First-principles data

Formula; Space group; Case; Theory; Remark; Result
Ir8Ge7B(012); Pm, no. 6; -; PET-MAD, on structures that it relaxed and DFT didn't; on the Ge3B side of (012), with the saddle 0.34 eV below the gas; barrier to splitting gaseous H2O by a learned potential, which relaxed the structures 0.00 eV
Rh-Ag-Sn compound Rh5AgSn2; I4_1/amd, no. 141; (102) surface; PET-MAD, on structures that it relaxed and DFT didn't; on (102), next to Rh; "barrier to splitting gaseous H2O by a learned potential, which relaxed the structures 0.34 eV; barrier to splitting adsorbed H2O by a learned potential, which relaxed the structures 0.74 eV; transition-state energy for splitting H2O by a learned potential, which relaxed the structures 0.34 eV"
FeCr(PO4)2(11-2); C2/m, no. 12; -; PET-MAD, on structures that it relaxed and DFT didn't; on (11−2), O next to Cr, H to O; "barrier to splitting gaseous H2O by a learned potential, which relaxed the structures 0.37 eV; barrier to splitting adsorbed H2O by a learned potential, which relaxed the structures 1.44 eV; transition-state energy for splitting H2O by a learned potential, which relaxed the structures 0.37 eV; energy of H2O's fragments side by side by a learned potential, which relaxed the structures 0.35 eV"